When bismuth substituting for antimony (BiSb) in Ge2SbGaTe5 in P3m1 (on 1 of 4 sublattice sites) is calculated with vdW-DF2 (remark: doubtful: it includes the strain energy of another functional's geometry), the substitution energy is -0.4 eV.

We ran HSE06@PBE on a two-dimensional (2D) nanosheet of rhombohedral molybdenum(IV) sulfide (number of layers: 3) and found that its computed smallest direct gap is 2.207 eV.

We ran DFT-LDA on the (001) surface of AlCu in C2/m (4.3 Å film) and found that its density of states within about 0.2 eV of the Fermi level is 0.400 states/eV per atom.

We ran revPBE on Ga substituting for Sb in rock-salt SnSb in Fm-3m (1 in 16) and found that its density of states within about 0.4 eV of the Fermi level is 0.459 states/eV per atom.

We ran AM05 on Mg3SiGe2N3P3 in P31m and found that its hole mass (harmonic mean over directions) is 0.360 m_e.

When a neutral H interstitial in W2SeTe3 in Pm (24-atom cell) is calculated with r2SCAN meta-GGA, the density of states within about 0.4 eV of the Fermi level is 0.258 states/eV per atom.

We ran PET-OMat-S (machine-learned potential) on ordered In0.8Ga0.2P in R3m and found that its formation energy is -0.2 eV per atom.

We ran r2SCAN meta-GGA on Fe4Co6MnPdNi4 in Fmmm and found that its magnetic moment is 1.8 μB per atom.

We ran DFT-LDA on beta-titanium(III) chloride in P63/mcm (remark: doubtful: the k-mesh, or the interpolation on it, may be too coarse) and found that its largest spin moment on one atom is 0.036 μB.

When a neutral Se vacancy in Cd3S2Se in P31m (36-atom cell) is calculated with DFT (PBEsol), the computed widest gap near the Fermi level is 1.408 eV and the computed gap between filled and empty levels is 1.408 eV.

We ran DFT (PBEsol) on the (010) surface plane of TiIrSi2 in P21/m (8.0 Å thick film) and found that its work function is 4.8 eV.

When CdHg5S6 in P31m is calculated with Stillinger-Weber (force field), the bulk modulus is 67 GPa.

When a two-dimensional (2D) nanosheet of ordered InSe0.5S0.5 in P63mc (number of layers: 2) is calculated with r²SCAN+D3(BJ) (remark: doubtful), the electron affinity is 4.7 eV.

When niobium substituting for molybdenum (NbMo) in ordered W0.5Mo0.5S0.5Se1.5 in P3m1 (on 1 of 4 sublattice sites) is calculated with PBE+D3(BJ), the lattice constant a is 3.273 Å, the lattice constant c is 12.45 Å, the mean distance from the doped site to its 6 nearest neighbours is 2.502 Å and the change in volume per atom is 0.500 %.

We ran SevenNet-l3i5 (machine-learned potential) on ordered Hf0.5Zr0.5GeO4 in I-4 and found that its elastic constant C44 is 67.32 GPa, its Poisson's ratio (Hill average) is 0.325, its longitudinal speed of sound in a polycrystal is 6.792 km/s, its transverse speed of sound in a polycrystal is 3.456 km/s and its elastic Debye temperature is 523.1 K.

We ran DFT (PBE) on the (100) surface plane of V3B2 in P4/mbm (11.5 Å thick film) and found that its surface energy is 3.9 J/m².

We ran r²SCAN+rVV10 on the (11-20) surface plane of LiNbO3-type magnesium metasilicate (9.7 Å thick film) and found that its electron affinity is 2.5 eV.

When the (11-20) surface of K2PtSi2 in P-3m1 (11.5 Å film) is calculated with PET-OMat-S (machine-learned potential) (remark: doubtful: the cells may differ in a second way, such as a distortion that only some of them made, so their differences needn't come from the stated change), the surface energy is 0.2 J/m².

When the (11-20) surface plane of WSiC2 in R3m (9.3 Å thick film) is calculated with PBE+rVV10L, the work function is 4.7 eV.

We ran DFT (PBEsol) on the (10-10) surface plane of YPtGa in P-62m (18.9 Å thick film) and found that its work function is 3.4 eV.

When a two-dimensional (2D) nanosheet of boron phosphide in P63/mmc (number of layers: 2) is calculated with rSCAN, the ionization energy is 5.4 eV.

We ran DFT (PBEsol) on the (001) surface plane of Cu3Al2 in C2/m (12.9 Å thick film) and found that its work function is 4.0 eV.

We ran PET-MAD-S 1.6 (machine-learned potential) on Hf3N2 in C2/m and found that its volume is 14 Å³ per atom.

We ran MACE-MPA-0+D3(BJ) (machine-learned potential) on ordered InTe0.5Se0.5 in Cm and found that its volume is 33 Å³ per atom.